According to r2SCAN, amorphous Sn15Ge27Se58 (remark: a learned potential made the glass) has a static k value of 20.1. At the r2SCAN level, amorphous (SnO2)0.61(ZnO)0.2(HfO2)0.19 (remark: a learned potential made the glass) shows a static k value of 15.8.